When an As dangling bond (backed by two Ga and one Al) with S in place of the As near the interface of Al2O3 on As-terminated GaAs(001) (1.0 Å deep in GaAs, measured from interface 2, its As-terminated (001) bottom face adjoining Al₂O₃) is calculated with hybrid DFT (HSE06) (remark: one site in one model; a metastable level; the carrier is trapped on other atoms nearby; this method missed its lab check), the Fermi level position above the GaAs VBM where the stable charge state changes between +1 and 0 is 0.11 eV.